| formula | system | method | remark | result |
|---|---|---|---|---|
| SiMe3F adsorbed on bare Ru(0001) | non-dissociative adsorption, θ = 0.99 nm⁻² | r²SCAN+rVV10 | at best metastable, as a reacted form is lower in r2SCAN+rVV10 | shortest bond from adsorbate F to surface Ru 2.36 Å; largest change in Si-F bond length on adsorption 0.036 Å |
| the gas-phase ion-pair formation e⁻ + TiEt → Ti⁺ + C2H5⁻ + e⁻ | - | PBE0-D3(BJ)//ωB97X-D3(BJ) | not checked against measurements | thermochemical threshold energy at 0 K 9.01 eV |
| gas-phase dissociative electron attachment e⁻ + PhCOOH → Ph⁻ + HOCO | parent molecule: benzoic acid | r²SCAN-D4//ωB97X-D3(BJ) | not checked against measurements | thermochemical threshold energy at 0 K 3.50 eV |
| the gas-phase dissociation GeF4(OMe2) → GeF4 + Me2O | - | r²SCAN-D4//ωB97X-D3(BJ) | not checked against measurements | bond dissociation energy at 0 K 0.50 eV |